Calculated properties

| Crystal | Symmetry | Case | Method | Result | experiment |
|---|---|---|---|---|---|
| ZnGa₂Se₄ | Fd3̄m | uniaxial [110] strain of -1.5% | N12 | atomic volume 21.4 Å3/atom | - |
| SnSi2O6 | C222 | +2.4% biaxial strain in the (001) plane | r2SCAN | longest O–X distance (X = first-shell neighbor) 1.617 Å; strain along the (001) plane normal -3.288 % | - |
| SnPt₃S₄Se₄ | P3m1 | P = 1 GPa | r²SCAN+D3(BJ) | a 3.660 Å; c-axis length 21.08 Å; crystallographic density Dx 7.797 g/cm^3; ⟨dNN⟩ 2.492 Å; distance from sulfur to the closest atom in its first coordination shell 2.409 Å; longest S–X distance (X = first-shell neighbor) 2.570 Å | - |
| AuAg₂Sn₄ | C2/m | - | HSE12s | N(E) within ~0.2 eV of EF 0.333 states/eV per atom | - |
| Pd2GaPb3 | Fmm2 | - | r2SCAN | bulk elastic modulus 73 GPa | - |
| Pb₅MgSeTe₅ | P3m1 | - | GFN1-xTB (tight binding) | elastic stiffness coefficient c44 46.83 GPa; ν_VRH 0.346; polycrystalline longitudinal sound velocity 3.564 km/s; polycrystalline shear wave velocity 1.727 km/s; elastic Debye temperature θD 189.6 K | - |
| 36H-SiC | - | - | PBEsol | electron band mass 0.50 mₑ | SiC (alpha, wurtzite, P63mc): electron mass 0.6 m_e (300 K) |
| SiCl₄ | C2/c | - | HSE06+BSE | optical transition energy (median) 9.977 eV | - |